Simulation summary

MACE-MPA-0 (machine-learned potential) run on VW2Si2Ge (space group Cmmm, no. 65) (remark: without LO-TO splitting) finished: highest-frequency Γ mode without LO–TO splitting = 344 cm-1
DFT (r2SCAN) run on Li2Ta2SeS3 (space group P3m1), +1.5% uniaxial strain along [1-100], other dimensions held (remark: without LO-TO splitting) finished: highest-frequency Γ mode without LO–TO splitting = 445 cm-1
DFT (r2SCAN) run on V2PtSi2 (space group Immm) (remark: without LO-TO splitting) finished: highest-frequency Γ mode without LO–TO splitting = 540 cm-1
r²SCAN+D3(BJ) run on Ga2TeS (space group P63mc, no. 186), under an applied pressure of 1 GPa finished: wavenumber of the lowest-lying optical phonon at the Brillouin zone centre (negative if imaginary) = 21.57 cm-1
DFT-PBEsol run on W3Ta (space group P4/nmm, no. 129) finished: E_form = -0.10 eV per atom
DFT (r2SCAN) run on ZnSiO3 (space group Ibam, no. 72) finished: mean electronic dielectric constant ε_∞ = 2.567, long-wavelength index of refraction (isotropic average) = 1.602 [measured: ZnSiO3 (amorphous): refractive index 1.65 (at 589 nm)]
PET-OMat-S (machine-learned potential) run on CuAgS (space group P63/mmc, no. 194), at the lattice parameters of NaCuS (remark: without LO-TO splitting) finished: highest-frequency Γ mode without LO–TO splitting = 236 cm-1
r²SCAN+D4 run on Ga2SeS (space group P3m1, no. 156), uniaxial strain ε = +0.5% along [1-100] finished: volume = 23.1 A^3/atom